First-principles data

interstitial Ti inside the layer in free-standing monolayer 1T-PtSe2 was studied in r2SCAN+rVV10, where its most stable charge with Fermi level in mid gap equals 0.00 e.

A hafnium dopant on a silicon site in zinc blende GeSi (ordered model, neutral) was studied in PBEsol (partly with r2SCAN force constants) + T-matrix and Boltzmann transport (remark: the same calculation in r2SCAN missed its lab check; from a small supercell, whose images affect the defect strongly; the real, disordered material conducts heat much less well), where its threshold defect concentration (lowering the lattice thermal conductivity at 300 K by 10%) equals 6.8e+17 cm⁻³ and its threshold defect concentration (lowering the lattice thermal conductivity at 300 K by 50%) equals 1.5e+19 cm⁻³.

Within DFT-r2SCAN, the 10 non-hydroxyl O atoms (those within 4 Å of the defect) at interstitial H (charge -1; as a hydroxyl; nearest metals Zn at 2.5 Å, In at 2.7 Å, Zn at 2.7 Å, Ga at 3.0 Å and Zn at 3.2 Å) in amorphous InGaZnO4 of low density (5.24 g/cm³) (remark: not checked against measurements; a learned potential made the glass; metals trap two of the electrons, and in HSE06 such forms are almost never as stable as charge +1; includes a lasting rearrangement of the glass; without the cell's charged background, about 0.2 eV higher per unit of positive charge) is found to have a mean initial-state O 1s binding-energy shift (relative to the same atoms without the defect) of -0.14 eV.

A Zn atom (bonded to 4 O at 1.93 to 2.04 Å) in amorphous In-Zn mixed oxide with a molar In-to-Zn ratio of 1:2 (defect-free, quenched sample 1) was studied in r2SCAN with semicore states (remark: such values missed their lab check; a learned potential made the glass), where its quadrupole coupling C_Q of ⁶⁷Zn equals 33.3 MHz.

The reaction O-H* + SiMe3(NMe2) → O-SiMe3* + HNMe2 (first ligand exchange) on beta-Si3N4 (0001) surface, 6.0 OH/nm² + 6.0 NH/nm² (1.50 nm² cell) was studied in ωB97M-V//r2SCAN+rVV10 with a CCSD(T) cluster correction (remark: r2SCAN+rVV10 missed its lab check on barriers), where its activation barrier (from the adsorbed state) equals 0.44 eV, its transition-state energy (relative to the separated reactants) equals -0.44 eV, its reverse barrier (from the adsorbed products) equals 1.36 eV and its overall barrier (largest rise from any state to a later one, desorption included) equals 0.80 eV.

the gas-phase reaction SiH3OCH3 → SiH2OCH3 + H was studied in ωB97M-V//PBE0-D3(BJ) (remark: not checked against measurements), where its reaction enthalpy at 298 K equals 388.9 kJ/mol.

Within r2SCAN+rVV10, w-GaN with 18.8% Ge and 6.25% compensating vacancies on the cation sublattice (stress-free, one quasi-random Ga36Ge9N48 cell) (remark: not checked against measurements) is found to have a lattice constant a of 3.167 Å and a lattice constant c of 5.159 Å.

the reaction MoO(OH)* → MoO2* + H* on Mo(110) was studied in rev-vdW-DF2 (remark: this method puts whole depositions too far uphill), where its reaction energy (each species adsorbed separately) equals -0.96 eV.